First-principles data

Formula  Space group  Theory  Principal component of the electric field gradient at the indium site [×10²¹ V/m²]  EFG asymmetry (In)  In NQCC (absolute value) [MHz]  In NQR frequency ν_NQR (highest line) [MHz]
rhombohedral InPd₈Y₃  R3m, No. 160  DFT-r2SCAN  -0.92  0.00  17.1  2.85